Computed values

[PBEsol] orthorhombic CuO2Sr, Nb_Cu defect, 1 in 8: electronic DOS in a window of about ±0.4 eV centered on the Fermi energy = 0.243 states/eV per atom
[LDA] Cr7Mo (R-3m, rhombohedral): electronic DOS in a window of about ±0.4 eV centered on the Fermi energy = 0.854 states/eV per atom
[r2SCAN] ordered W0.5Mo1.5N (P-4m2, tetragonal), neutral Mo_W defect, 24-atom cell: electronic DOS in a window of about ±0.4 eV centered on the Fermi energy = 0.581 states/eV per atom
[vdW-DF-cx] Ge4Pd3 (R-3m, rhombohedral): electronic DOS in a window of about ±0.4 eV centered on the Fermi energy = 0.384 states/eV per atom
[optPBE-vdW] PdTa (P4/nmm, tetragonal): electronic DOS in a window of about ±0.4 eV centered on the Fermi energy = 0.676 states/eV per atom
[r²SCAN+SOC] La8Pt2Ru3 (P-1, triclinic), neutral Pt_La defect (site 2 of 4), 26-atom cell: electronic DOS in a window of about ±0.4 eV centered on the Fermi energy = 0.620 states/eV per atom
[PBEsol] Au4Ga2Mg2Sr3 (P-3m1, trigonal), neutral V_Au defect (4-fold site), 33-atom cell: electronic DOS in a window of about ±0.4 eV centered on the Fermi energy = 0.543 states/eV per atom
[r²SCAN+rVV10] GeSbTe3 (P2_1/m, monoclinic): electronic DOS in a window of about ±0.4 eV centered on the Fermi energy = 0.475 states/eV per atom